Simulation summary

| compound | system | functional | remark | thermodynamic charge-state transition energy (+4/+2) measured from the valence band top of amorphous InGaZnO<sub>4</sub> [eV] |
|---|---|---|---|---|
| tungsten substituting for gallium together with added hydrogen near the amorphous SiO<sub>2</sub>/amorphous InGaZnO<sub>4</sub> interface | 2.7 Å into the a-InGaZnO<sub>4</sub> from interface 1 | TASK | one site in one model; a metastable level in HSE06; the glass itself may hold the carrier; the passivant doesn't stay bonded at the defect; includes a wider rearrangement of the stack; an unsure charge correction; its depth differs with its charge; the same calculation in HSE06 missed its lab check | 2.30 |